Simulation summary

As₄Se₂S₃ (space group P2₁/m) / r2SCAN+D4 / density: 3.83 g/cm³ / energy above competing phases: 19 meV/atom
AgAu₃I₄ (space group C2/m) / HSE06+D3 / calculated least direct gap: 2.71 eV / density: 8.02 g/cm³ / energy above competing phases: 48 meV/atom
HfAuGa (space group F-43m) / r2SCANh / volume: 20.0 Å³ per atom
In2MoO4 (space group C2/c) / DFT (PBE) / net magnetic moment: 0.00 μB per atom
Lu2HgF8 (space group Cm) / hybrid DFT (HSE06) / net magnetic moment: 0.00 μB per atom
K₃Mg₄Se₄Br₃ (space group Cmc2₁) / r2SCANh / net magnetic moment: 0.00 μB per atom
CONBr (space group Cm) / r2SCAN+rVV10 / density: 2.79 g/cm³ / energy above competing phases: 496 meV/atom / cohesive energy: 4.24 eV/atom
Pb3Te2Se (space group Imm2) / HSE06 with spin-orbit coupling / excess of the least direct gap over the band gap by HSE06 with spin-orbit coupling: 0.01 eV / narrowing of HSE06's band gap by spin-orbit coupling: 0.76 eV
RbSn₃As₃ (space group Cmc2₁) / hybrid DFT (HSE06) / calculated band gap: 1.41 eV
Na₂Bi₂Sc₃F₁₇ (space group P1̄), without spin polarization / r2SCAN+rVV10 / shear modulus: 19.7 GPa / Young's modulus: 49.4 GPa
V4Al (space group I4/mmm), (110) surface / DFT (r2SCAN) / work function: 4.54 eV
MnRhGe (space group Ima2) / DFT (PBE) / density: 8.65 g/cm³ / energy above competing phases: 16 meV/atom / cohesive energy: 4.80 eV/atom / states at Fermi level: 0.49 per eV per atom
potassium hypochromate (space group I4̄2m) / DFT (PBE) / density: 2.53 g/cm³ / energy above competing phases: -1 meV/atom / cohesive energy: 4.23 eV/atom / states at Fermi level: 0.72 per eV per atom
K2CoO3 (space group C2/m) / hybrid DFT (HSE06) / calculated least direct gap: 2.99 eV / density: 2.93 g/cm³
Mg₃ZnSe₄ (space group Pm) / HSEsol / volume: 25.0 Å³ per atom
Lu₂MnSe₄ spinel / r2SCAN+rVV10 / formation energy: -1.75 eV per atom